Computed values

| Crystal | Method | Smallest cross-interface atomic separation [Å] | Potential step due to the interface dipole [eV] |
|---|---|---|---|
| NiAs(10-10) on top of YN(100) | r2SCAN+rVV10 | 1.92 | 2.12 |
| TiAl(110) on top of rhombohedral InSe(0001) | r2SCAN+rVV10 | 2.53 | -0.883 |